Calculated properties

[r2SCAN] Sc7Ti4N12 in P-1, species: N2, start: crystal (remark: the crystal is unstable): energy required to liberate one N₂ molecule = -2.26 eV per molecule